At the HSE06 level, Ba6Cu6Pb3S32Sb2Sn6Sr3 [R3] shows a calculated E_g^dir of 2.16 eV, a ρ_calc of 4.51 g/cc and an energy relative to competing phases of 18 meV/atom. According to r2SCAN, the (112) surface of Mg2ZnAs2 [I41/acd] has an IP of 4.4 eV. According to HSE06, CaCo4Hf4NiSb6Ti [P3m1] (remark: without spin-orbit coupling) has a calculated E_gap of 0.1 eV. At the r2SCAN level, O16Sn7Ti [Cmmm] shows a G-modulus of 101 GPa and a Young's modulus of elasticity of 260 GPa. At the r²SCAN+U level, GdMoNaO6Ti [P21] (remark: without LO-TO splitting) shows a highest phonon wavenumber at q = 0 (without LO–TO splitting) of 765 cm-1. At the r2SCAN level, CoNaO4Pt [Pnma] shows a magnetization M of 0.0 μB/atom. At the HSE06 level, boron monosulfide [P63/mmc] shows a calculated E_g^dir of 3.98 eV. According to r2SCAN, B5BeV2 [Cm] has a magnetization M of 0.0 μB/atom. At the r2SCAN level, the (11-26) facet of strontium titanate [R-3c] shows a surface energy σ of 1.2 J m-2. According to r2SCAN, layered lithium niobite (temperature: 300, grain: 20) has a lattice thermal conductivity κ_L in the c direction at 300 K from the phonon BTE with the r2SCAN functional of 5.45 W m-1 K-1. At the r2SCAN level, AlAs4GaSiZn [I-4] (gap: own, wavelength: 589, thickness: 500) shows a calculated absorption onset relative to the band gap of 0.42 eV, a calculated E_P at the smallest direct gap of 0.00 eV, a n(589 nm) of 3.60 and a Δn at 589 nm of 0.041. At the r²SCAN+rVV10 level, gallium monoiodide [Cmcm] shows a ρ_calc of 4.70 g/cc, an energy relative to competing phases of -20 meV/atom and a cohesive energy per atom of 2.64 eV per atom. According to r2SCAN, Sr2LaAlGe2O9 [C2/c] has a magnetization M of 0.0 μB/atom. At the PBEsol level, the (110) facet of ordered CaIn0.5Ga0.5 [Fm-3m] shows a surface energy σ of 0.7 J m-2. According to r2SCAN, Fe4Ge4Ho3 [Immm] has a ρ_calc of 8.74 g/cc, an energy relative to competing phases of 38 meV/atom and a DOS at the Fermi level of 0.53 per eV per atom. At the r2SCAN level, Sc5Zr4TiCo5Ni5As10 [R3m] shows a Young's modulus of elasticity of 208 GPa. According to r2SCAN, Hg3Se7Zn4 [P63] has an incompressibility of 57 GPa. According to r2SCAN, Mg6GeAsN2 [Fm-3m] (remark: the magnetic order is undecided) has a highest magnetic moment on any atom of 0.23 Bohr magnetons, a net magnetization of 0.06 T, a spin polarization ratio at the Fermi energy (absolute value) of 67 % and an E(lowest non-FM order) − E(FM) of 2 meV per magnetic atom. At the r²SCAN+rVV10 level, BiAuTe [C2/c] shows a G-modulus of 22 GPa and a Young's modulus of elasticity of 56 GPa. At the r2SCAN level, Al2C [R-3m] shows a formation enthalpy of 0.0 eV per atom. At the r²SCAN+U level, NiO9P2W [Pnma] (remark: the magnetic order is undecided) shows a magnetization M of 0.2 μB/atom. According to r²SCAN, from the optical spectrum, Ca8Mg2NiPt [P-4m2] has a Drude plasma energy ħω_p of 2.30 eV. According to r2SCAN, AuGaO2 [R-3m] has a ρ_calc of 10.31 g/cc, an energy relative to competing phases of 3 meV/atom and a cohesive energy per atom of 4.32 eV per atom. At the PBEsol level, AsLaO [Cmcm] shows a G-modulus of 41 GPa and a Young's modulus of elasticity of 104 GPa. According to r2SCAN, LuNdO6Sc2 [Pmn21] has a formation enthalpy of -3.8 eV per atom. At the HSE06 level, ordered In0.25Ga1.75O3 [P-1] shows a largest principal value of the lattice thermal conductivity tensor at 300 K (HSE06, phonon BTE) of 13.05 W m-1 K-1. According to r²SCANh, InLiMg2Sb4 [Pc] has a formation enthalpy of -0.4 eV per atom. According to r2SCAN, titanium dioxide [C2/m] (temperature: 300) has a largest eigenvalue of κ_lat (r2SCAN, phonon BTE, T = 300 K) of 8.58 W m-1 K-1, a r2SCAN-BTE orientationally averaged lattice thermal conductivity at 300 K in the isotopically pure limit of 5.65 W m-1 K-1, a r2SCAN BTE 4ph share of heat-carrying phonon scattering at T = 300 K of 13.7 %, a MFP below which phonons contribute 50% of κ_lat at 300 K (r²SCAN, BTE) of 34.4 nm, a lattice thermal conductivity along the a axis at 300 K from the Boltzmann transport equation with r2SCAN of 3.82 W m-1 K-1 and a κ_L along b at 300 K (r2SCAN, phonon BTE) of 8.58 W m-1 K-1. In experiments on TiO2 (phase not stated), the thermal conductivity is 8.3 W/(m K) (in the basal plane, 250 K). According to r2SCAN, S2Yb [Pa-3] has a G-modulus of 21 GPa and a Young's modulus of elasticity of 55 GPa. At the r2SCAN level, AlAuCuInTe4 [I-4] shows a volume per atom of 30 Å³ per atom. At the r2SCAN level, Ge4O11W [P-1] shows a ρ_calc of 6.91 g/cc, an energy relative to competing phases of 44 meV/atom and a cohesive energy per atom of 5.32 eV per atom. At the HSE06 level, Ag2LiO4P [Pmn21] shows a volume per atom of 13 Å³ per atom.